First-principles data

Formula & Case & Theory & Remark & O 1s binding energy (referenced to the Fermi level, calibrated to one measured line) [eV] \\
\hline
bare Mo(110) surface & O atom (in C11H10Co2O5; bonded to C, and to Mo of the surface; one of 2 alike) of the adsorbed product of the step CCTBA → CO* + C11H10Co2O5* (CCTBA dissociates at its Co-C bond), coverage 0.89 per nm² & r²SCAN ΔSCF on r²SCAN+rVV10 geometries & its lab check passed, but had no case like this; the product may have lower forms & 530.89 \\